DFT results

[DFT-r2SCAN] VCrB8 (Pmn21), at 8 GPa: cell parameter a = 2.832 Å, unit-cell parameter b = 10.94 Å, lattice parameter c = 4.732 Å, crystal density = 4.292 g/cm^3, mean NN distance = 1.796 Å, avg. NN distance at the V site (12 neighbors) = 2.179 Å
[rev-vdW-DF2] Zr4S5Te3 (Pm), lattice parameters set to Pt4S5Te3 values: calculated band gap = 0.00 eV
[DFT-PBEsol] ZrGaNi6 (P4/mmm): electronic density of states near the Fermi level (within about 0.2 eV) = 0.810 states/eV per atom, Voigt–Reuss–Hill shear modulus = 78.41 GPa, VRH Young's modulus = 207.8 GPa, c11 = 323.2 GPa, c12 = 100.1 GPa, c13 = 166.3 GPa
[r²SCAN+SOC] Rb4NiO4 (C2/m): net magnetization = 0.22 Bohr magnetons per atom
[DFT (LDA)] AgNaIn2Te4 (I-42m) (remark: doubtful: it includes the strain energy of another functional's geometry): formation energy per atom = -0.31 eV per atom
[evGW@r²SCAN] ZnHgSSe (P3m1): calculated E_g^dir = 1.349 eV
[DFT-PBEsol] CoPd2Cu4 (R3m): calculated band gap = 0.00 eV
[r²SCAN+D3(BJ)] C6H2B2Cl2O4 (P-1) (remark: doubtful: two programs disagree under rVV10): electron band mass = 2.50 m_e